DFT results

compound, symmetry, functional, result
SrCaY2In4, R-3m, DFT-r2SCAN, average partial charge on strontium by Bader partitioning 1.24 e; average partial charge on calcium by Bader partitioning 1.31 e; average partial charge on yttrium by Bader partitioning 1.45 e; average partial charge on indium by Bader partitioning -1.36 e
CaPtAuAl₅, Imm2, DFT-r2SCAN, average partial charge on calcium by Bader partitioning 1.43 e; average partial charge on platinum by Bader partitioning -4.31 e; average partial charge on gold by Bader partitioning -3.59 e; average partial charge on aluminum by Bader partitioning 1.29 e
Mn2V3Sb(PO4)6, P1, r2SCAN+U, average partial charge on manganese by Bader partitioning 1.63 e; average partial charge on vanadium by Bader partitioning 2.08 e; average partial charge on antimony by Bader partitioning 3.25 e; average partial charge on phosphorus by Bader partitioning 3.90 e; average partial charge on oxygen by Bader partitioning -1.51 e
pseudowollastonite-type BaGeO₃, C2/c, DFT-r2SCAN, average partial charge on barium by Bader partitioning 1.65 e; average partial charge on germanium by Bader partitioning 2.41 e; average partial charge on oxygen by Bader partitioning -1.36 e
BaUZrS₆, P3̄1c, r2SCAN+rVV10, average partial charge on barium by Bader partitioning 1.58 e; average partial charge on uranium by Bader partitioning 2.20 e; average partial charge on zirconium by Bader partitioning 2.19 e; average partial charge on sulfur by Bader partitioning -1.00 e
La₇Ru₂Au₂, Imm2, DFT-r2SCAN, average partial charge on lanthanum by Bader partitioning 1.02 e; average partial charge on ruthenium by Bader partitioning -1.94 e; average partial charge on gold by Bader partitioning -1.62 e
PaNH₂, Pmmn, DFT-r2SCAN, average partial charge on protactinium by Bader partitioning 2.51 e; average partial charge on nitrogen by Bader partitioning -1.51 e; average partial charge on hydrogen by Bader partitioning -0.50 e
La₅CTe₄, I4, r2SCAN+rVV10, average partial charge on lanthanum by Bader partitioning 1.52 e; average partial charge on carbon by Bader partitioning -2.09 e; average partial charge on tellurium by Bader partitioning -1.38 e
Zr₃Co₈Ga, R3m, DFT-r2SCAN, average partial charge on zirconium by Bader partitioning 1.47 e; average partial charge on cobalt by Bader partitioning -0.54 e; average partial charge on gallium by Bader partitioning -0.08 e
Hf₃NbRh₂, P4/mmm, DFT-r2SCAN, average partial charge on hafnium by Bader partitioning 1.25 e; average partial charge on niobium by Bader partitioning -0.54 e; average partial charge on rhodium by Bader partitioning -1.61 e
TlGaCl4, Pnma, r2SCAN+rVV10, average partial charge on thallium by Bader partitioning 0.81 e; average partial charge on gallium by Bader partitioning 1.66 e; average partial charge on chlorine by Bader partitioning -0.62 e
Ti2VO3(PO4), P1, r2SCAN+U, average partial charge on titanium by Bader partitioning 2.20 e; average partial charge on vanadium by Bader partitioning 1.62 e; average partial charge on phosphorus by Bader partitioning 3.89 e; average partial charge on oxygen by Bader partitioning -1.42 e